Calculated properties

compound  symmetry  system  functional  third-order force as a percentage of the second-order force for classical thermal displacements  % of heat-carrying phonon scattering from 4ph processes  percentage contribution of tunneling to thermal conductivity
monoclinic thorium tritelluride  P21/m  at 300 K  r2SCAN+rVV10  20  17  2